With PBE0-D3(BJ) on r²SCAN+rVV10 geometries, we obtain for the reaction Ta-N + HBr → Ta-Br + H-N of one molecule with one Ta-N bond in amorphous Ta3N5 (at one 2.12 Å bond picked as typical, with the attacked Ta bonded to 6 N, and the leaving N to 4 Ta at angles of 88°, 99° and 171° to the bond) (remark: not checked against measurements; a learned potential made the glass; other bonds change too; the search is unsure in glasses with a metal) an energy of the molecule beside the bond before it reacts (relative to the free gas and the empty glass) of 3.18 eV.

With HSE06 on r²SCAN+rVV10 geometries, we obtain for wurtzite AlN co-doped with Zn (16.7% of cation sites) and Si (16.7% of cation sites) ((0001) film at +3% biaxial strain, one quasi-random Al32Zn8Si8N48 cell, lowest unconstrained path found for polarization reversal in 48 formula units) a calculated band gap (at the transition state) of 3.5 eV.

Calculations on Ca_{Al}–B_{Al} in wurtzite aluminum nitride in P6_3mc, No. 186 (charge -1, Cs symmetry, local vibrational mode: the 3rd highest of 3, mostly of atoms other than the defect's B, in a phonon gap) with HSE06 at r²SCAN's lattice (remark: its lab check passed, but had no case like this) yield a harmonic wavenumber of 605 cm-1.

Calculations on the attack of H2O2 on the Si-N bond of the silicon nitride model cluster SiF3-N(SiH3)2 in aqueous solution, cleaving it with the O-O bond of H2O2 preserved (3 further explicit waters, etchant at 1 mol/L, associative path) with r²SCAN-D4/SMD//B3LYP-D4 (remark: this method missed its lab check; the change with temperature is unreliable; ωB97M-V's Si-N barriers are far below those from measured etch rates) yield a log10 of the Eyring rate per bond in s⁻¹ (80 °C, 1 mol/L of etchant) of 3.8.

With HSE06-D3(BJ)//r²SCAN+rVV10, we obtain for the etch step (*Si)2(*SiCl)Si• + Cl2(g) → (*Si)2(*SiCl)SiCl + Cl(g) (the dangling bond taking Cl from Cl2) on Si(100)-(2×1):Cl with one Cl per dimer atom (1.18 nm² cell) (remark: not checked against measurements; a state is metallic, and so sensitive to the k-mesh; its electronic state is in doubt; the by-product is still bonded) a desorption energy of the gaseous product of 0.81 eV.

Calculations on Re_{Mo} in molybdenum monocarbide in P-6m2, No. 187 with DFT (r2SCAN) yield a Bader charge of Re of 1.08 e, a magnetic moment of Re of 0 μB, a relaxation volume of -1.0 Å³, a shortest Re-C distance of 2.17 Å and a shortest Re-Mo distance of 2.82 Å.

With r²SCAN with half a core hole, we obtain for an O atom (neighbours Ga at 1.85 Å (which has 4 O), Ga at 1.87 Å (5 O), Zn at 2.00 Å (4 O), Ga at 2.14 Å (5 O)) in a-In–Ga–Zn–O with cation ratio In:Ga:Zn = 1:2:1 (defect-free, quenched sample 7, 1 eV broadening, energy scale calibrated to ZnO's measured peak) (remark: not checked against measurements; a learned potential made the glass) a peak cross-section of the O K-edge absorption (1st of 3 peaks) of 1.17 Mb, a peak cross-section of the O K-edge absorption (2nd of 3 peaks) of 1.35 Mb and a peak cross-section of the O K-edge absorption (3rd of 3 peaks) of 0.65 Mb.

Calculations on aqueous F⁻-assisted H2O2 oxidation of the Si-Si bond of SiF3-SiH3, a cluster model for silicon (3 further explicit waters, etchant at 1 mol/L, its parts already together, an alternative to the lowest path found, multistep oxidation) with r²SCAN-D4/SMD//B3LYP-D4 (remark: this method missed its lab check) yield a Gibbs energy barrier at 25 °C (largest rise from the reactants or any minimum reached first) of 19.4 kJ/mol.

With HSE06 ΔSCF on r²SCAN geometries, we obtain for a Ga atom (neighbours O at 1.79, 1.84, 1.85 and 1.90 Å; nearest metal Ga at 3.08 Å; 2.46 Å from the defect) at interstitial H (charge +1; as a hydroxyl; nearest metals Ga at 2.4 Å, Ga at 2.5 Å, Zn at 2.8 Å, Zn at 2.8 Å and Ga at 3.0 Å) in amorphous Ga-Zn oxide (Ga:Zn = 1:1) (remark: not checked against measurements; a learned potential made the glass; without the cell's charged background, about 0.2 eV higher per unit of positive charge) a core-level Ga 2p binding-energy shift (relative to its element's mean in the defect-free film) of 0.28 eV.

Calculations on the ligand transfer F* + SiI(CH3)3 → I* + SiF(CH3)3, which hands I to a top Zn atom (originally bonded to 4 F and 1 O) on (10-10) surface of fluorinated wurtzite-type ZnO, 11.9 F atoms/nm² (1.34 nm² cell) with r²SCAN+rVV10 (remark: the surface is metastable, as it has a lower form) yield a zero-point correction to the activation barrier (from the adsorbed state) of -0.02 eV, a zero-point correction to the transition-state energy (relative to the separated reactants) of -0.02 eV, a zero-point correction to the adsorption energy before reaction of 0 eV and a zero-point correction to the reaction energy (from the separated reactants to the separated products) of 0.01 eV.

With DFT (r2SCAN), we obtain for Ir diffusion along the Σ5 (210)[001] symmetric tilt grain boundary in fcc Rh (remark: this method missed its lab check) a segregation energy from its most stable site in bulk Rh (negative if bound) of -0.04 eV.

With RPBE on r²SCAN geometries, we obtain for interstitial Nb (Nb_{i}) diffusion in tungsten disilicide in I4/mmm, No. 139 (remark: not checked against measurements) a migration barrier (within the (001) plane) of 1.89 eV, a upper bound on the migration barrier (in all three dimensions) of 3.56 eV, an energy of the true interstitial above the lowest form, where it takes a host atom's site of 0.61 eV and a migration barrier as a true interstitial, never resting on a host atom's site of 1.36 eV.

With hybrid DFT (HSE06), we obtain for S_{N}–Fe_{Ga} in wurtzite gallium nitride in P6_3mc, No. 186 (charge +1, spin 5/2, about C3v symmetry, nucleus: Fe with 3 N at 1.93 Å and 1 S at 2.29 Å, part of the defect and with the most spin) a net spin on the atom (in its Voronoi cell) of 4.073 electrons, a net s spin on the atom (in its PAW sphere) of 0.029 electrons, a net p spin on the atom (in its PAW sphere) of 0.083 electrons and a net d spin on the atom (in its PAW sphere) of 3.871 electrons.

With rev-vdW-DF2//r²SCAN+rVV10, we obtain for the etch reaction Ni(s) + 2 HCl(g) + 2 pyridine(g) → NiCl2(py)2(g) + H2(g) (py = pyridine) of bulk Ni in Fm-3m (remark: only r2SCAN+rVV10 has a lab check's verdict; a structure isn't fully relaxed; another spin state is close in energy) an overall reaction energy per atom removed of -0.77 eV.

Calculations on interstitial Zn in InAlP2 in P-4m2 (in the growth that favours it most, with chemical potentials relative to the elements of 0 eV for Zn) with r²SCAN with HSE06 band edges (remark: a lower state may be missing; not checked against measurements) yield a formation energy with Fermi level at valence band top (charge +2) of -0.38 eV, a formation energy with Fermi level at valence band top (charge +1) of 1.16 eV, a formation energy with Fermi level at valence band top (charge 0) of 2.99 eV and a formation energy with Fermi level in mid gap of 1.89 eV.

Calculations on W_{Sn} in inverse spinel zinc orthostannate in P4_122, No. 91 with r²SCAN with HSE06 band edges (remark: a further charge may be stable) yield a highest stable charge of 2 e and a lowest stable charge of 0.00 e.